DFT results

(-111) face of monoclinic-phase HfO<sub>2</sub> hydroxylated to 2.3 terminal and 2.3 bridging OH nm⁻² with 2.3 coadsorbed H<sub>2</sub>O nm⁻², F atom (bonded to C; one of 6 alike) of intact adsorbed hexafluoroacetylacetone (enol), θ = 0.76 nm⁻² by HSE06 ΔSCF on r2SCAN+rVV10 geometries (remark: its lab check passed, but had no case like this; at best metastable, as a reacted form is lower; a bond of the surface opens) => core-level F 1s binding energy (from the vacuum level of the adsorbate-free surface, calibrated to one measured line) 692.71 eV